1. MgZnPtO4 (space group Imma): DFT (r2SCAN) nearest-neighbour Zn–O distance 1.92 angstrom, nearest-neighbour Pt–O distance 2.03 angstrom, nearest-neighbour Mg–O distance 2.04 angstrom
2. KHC3O2 (space group P2_1/c, No. 14), p-type carriers: HSE06+SOC (remark: The holes are so heavy that they may hop rather than move in bands, which the calculation assumes) maximum S²σ/τ at room temperature 4.5 ×10¹⁰ W/(m K² s), maximum S²σ/τ at 600 K 3.5 ×10¹⁰ W/(m K² s), maximum S²σ/τ at 900 K 2.6 ×10¹⁰ W/(m K² s)
3. Zr2Ni2GaBi (space group I-42d, No. 122): r2SCAN+SOC (remark: The undoped crystal's own electrons and holes change the coefficient by 10 μV/K or more up to 10¹⁹ per cm³ at 600 K and up to 10²⁰ at 900 K, and the second set's often at heavier doping and lower temperature too. Those values, of which some even have their sign reversed, hang on the gap, and on giving electrons and holes the same relaxation time. HSE06 gives these bands a gap of 0.60 eV) S (undoped, τ ∝ 1/DOS, 300 K) -819 uV/K, S (undoped, τ ∝ 1/DOS, 600 K) -432 uV/K, S (undoped, τ ∝ 1/DOS, 900 K) -331 uV/K
4. double perovskite Sm2NiMnO6: r2SCAN+U average phonon frequency of the Sm atoms 137 cm^-1, average phonon frequency of the Ni atoms 240 cm^-1, average phonon frequency of the Mn atoms 350 cm^-1, average phonon frequency of the O atoms 429 cm^-1
5. K5Te3 (space group I4/m, No. 87): r2SCAN and r2SCAN+rVV10 static relative permittivity 8
6. MgCdZn2Te4 (space group I-42m, No. 121), temperature: 300 K: r2SCAN+rVV10 lattice contribution to the thermal conductivity parallel to a 6.5 W m-1 K-1, κ_L along b 6.5 W m-1 K-1, lattice thermal conductivity along the c axis 5.8 W m-1 K-1
7. Zn3In2S6 (space group P3m1), electrons: HSE06+SOC 900 K Seebeck coefficient when doped to 1e+18 carriers per cubic centimeter -381 uV/K, 900 K Seebeck coefficient when doped to 1e+19 carriers per cubic centimeter -258 uV/K, 900 K Seebeck coefficient when doped to 1e+20 carriers per cubic centimeter -107 uV/K
8. Ba3Sr2CaTe6 (space group C2/m): r2SCAN+rVV10 F_vib including zero-point energy at 50 K 16 meV per atom, F_vib including zero-point energy at 100 K 8 meV per atom, F_vib including zero-point energy at 200 K -23 meV per atom, F_vib including zero-point energy at 298 K -66 meV per atom, F_vib including zero-point energy at 600 K -242 meV per atom, F_vib including zero-point energy at 1000 K -536 meV per atom
9. BaCaAl4O8 (space group Imm2, No. 44), electron transport: HSE06+SOC 900 K Seebeck coefficient when doped to 1e+18 carriers per cubic centimeter -522 uV/K, 900 K Seebeck coefficient when doped to 1e+19 carriers per cubic centimeter -326 uV/K, 900 K Seebeck coefficient when doped to 1e+20 carriers per cubic centimeter -146 uV/K
10. CuMnIn4S8 (space group R3m, No. 160): DFT (r2SCAN) average phonon frequency of the Cu atoms 107 cm^-1, average phonon frequency of the Mn atoms 165 cm^-1, average phonon frequency of the In atoms 119 cm^-1, average phonon frequency of the S atoms 238 cm^-1
11. Mg2Ga (space group P-62c, No. 190): DFT (r2SCAN) unscreened plasma energy ħω_pl 4.2 eV, rms Fermi velocity √⟨v_F²⟩ 0.67 ×10⁶ m/s, spin-summed density of states at the Fermi energy 0.29 per eV per atom, electron-phonon interaction constant λ_el-ph 0.46, transport electron-phonon coupling constant 0.52, λ_tr-weighted median phonon energy 11 meV
12. Ce3AgSiS7 (space group P6_3, No. 173): DFT (r2SCAN) energy above the convex hull 0.0 meV per atom, cohesive energy 5.13 eV per atom, ρ_calc 4.79 g/cm³